Computed values

When RhTe (space group P63/mmc) is calculated with r²SCAN, the maximum phonon energy is 27 meV.